A two-dimensional crystal of PtTe (2L, parallel, top-layer Te over bottom-layer Pt) was studied in r²SCAN, where its E_vac − EF equals 4.77 eV. A two-dimensional crystal of InBiPBr (bilayer, 180° twist, Bi on top of In) was studied in LDA (remark: doubtful), where its E_vac − EF equals 5.49 eV. Within optB88-vdW, a sheet of InGaO2 (two layers, turned 180°, O over In) (remark: doubtful) is found to have an E_vac − EF of 7.12 eV. Within LDA, a two-dimensional crystal of SnSeTe (2L, parallel, top-layer Te over bottom-layer Sn) (remark: doubtful) is found to have an E_vac − EF of 5.43 eV. A two-dimensional crystal of SnSTe (2L, parallel, top-layer Te over bottom-layer S) was studied in rev-vdW-DF2 (remark: doubtful), where its E_vac − EF equals 5.74 eV. A two-dimensional crystal of GeSb₂S₄ (180°-twisted bilayer, S-on-S stacking) was studied in rev-vdW-DF2 (remark: doubtful), where its E_vac − EF equals 6.20 eV. A two-dimensional crystal of HfSTe was studied in LDA, where its E_vac − EF equals 5.08 eV. A two-dimensional crystal of IrO₂ (iridium(IV) oxide) was studied in GGA-PBEsol, where its E_vac − EF equals 6.38 eV.